an O vacancy with added N near the interface of SiO2 on the polar faces of Al0.25Ga0.75N, 1.0 Å into the amorphous SiO2 from interface 1, the metal face, (0001), of Al0.25Ga0.75N against SiO2; r²SCAN (remark: one site in one model; includes a wider rearrangement of the stack; not checked against measurements); passivation reaction energy (negative if exothermic) exchanging atoms with N2 molecules (Fermi level at mid-gap of Al0.25Ga0.75N) -0.04 eV; passivation reaction energy (negative if exothermic) from NH3, releasing 3/2 H2 (Fermi level at mid-gap of Al0.25Ga0.75N) 0.95 eV
(V_S + N) near the interface of monolayer MoS₂ with an overlying amorphous HfO₂ film, distance to interface 1 = 1.5 Å, in 1L-MoS₂; HSE06+D3(BJ) (remark: one site in one model; not checked against measurements); passivation reaction energy (negative if exothermic) exchanging atoms with N2 molecules (Fermi level at mid-gap of monolayer MoS2) -1.16 eV; passivation reaction energy (negative if exothermic) from NH3, releasing 3/2 H2 (Fermi level at mid-gap of monolayer MoS2) -0.04 eV
O vacancy with added N near the amorphous Al₂O₃/amorphous InGaZn₄O₇ interface, 2.2 angstroms inside the InGaZn₄O₇ (amorphous) from interface 1; HISS (remark: one site in one model; a lower structure may be missing; the defect moves or rebonds away from this site; includes a wider rearrangement of the stack; not checked against measurements); passivation reaction energy (negative if exothermic) exchanging atoms with N2 molecules (Fermi level at mid-gap of amorphous InGaZn4O7) 1.31 eV; passivation reaction energy (negative if exothermic) from NH3, releasing 3/2 H2 (Fermi level at mid-gap of amorphous InGaZn4O7) 2.54 eV
O vacancy with added N near the interface of amorphous Al₂O₃ on SnO(001), 1.1 angstroms inside the Al₂O₃ (amorphous) from interface 1; r2SCAN+rVV10 (remark: one site in one model; not checked against measurements); passivation reaction energy (negative if exothermic) exchanging atoms with N2 molecules (Fermi level at mid-gap of SnO) -1.76 eV; passivation reaction energy (negative if exothermic) from NH3, releasing 3/2 H2 (Fermi level at mid-gap of SnO) -0.77 eV
an O vacancy with added N near the interface of monoclinic HfO2(001) on amorphous SiO2, 0.8 Å into the monoclinic HfO2 from interface 2; HSE06 (remark: one site in one model; a lower state of another sort isn't counted; not checked against measurements); passivation reaction energy (negative if exothermic) exchanging atoms with N2 molecules (Fermi level at mid-gap of monoclinic HfO2) 1.08 eV; passivation reaction energy (negative if exothermic) from NH3, releasing 3/2 H2 (Fermi level at mid-gap of monoclinic HfO2) 2.19 eV